Calculated properties

| Compound | Case | Functional | Interatomic distance between bonded Cl and Hf atoms [Å] | Height above the topmost non-hydrogen atom of the adsorbate-free surface [Å] |
|---|---|---|---|---|
| bare GaAs(110) | Cl atom (bonded to Hf; one of 2 alike) of intact adsorbed HfCl4, coverage 0.74 per nm² | r²SCAN+rVV10 | 2.31 | 3.5 |